* interstitial B at the coincidence interface of NiAl(110) with bcc Ta(110), one impurity atom per 0.70 nm², near-coincidence match of 2:3 surface cells, in-plane rotation 0°, misfit accommodated by straining the tantalum 0.1% and 0.1%: RPBE (remark: the same calculation in r2SCAN missed its lab check; an idealized interface, with no sites tried inside the Ta; the conductor would break within itself first) change in ideal work of separation per segregant atom, Rice-Wang thermodynamic model, segregant on the NiAl fracture surface (negative if embrittling) 1.73 eV
* Al at the Ir(111)/β-Si3N4(0001) coincidence interface, one solute atom per 1.60 nm², with Si3N4 strained 3.2% and 3.2% to fit a 25:3 surface-cell match at 30° rotation: r²SCAN (remark: this method missed its lab check; an idealized interface, with no sites tried inside the Si3N4; may not be fully relaxed; includes a transfer of charge that parted faces wouldn't have) change in ideal work of separation per segregant atom, Rice-Wang thermodynamic model, segregant on the Si3N4 fracture surface (negative if embrittling) 2.33 eV, change in ideal work of separation per unit area on solute segregation, solute remaining on the Si3N4 surface 0.23 J/m^2